Computed values

| Formula | Symmetry | Method | Fermi-level density of states [per eV per atom] |
|---|---|---|---|
| intermetallic YScNiIr | F-43m | r2SCAN meta-GGA | 0.52 |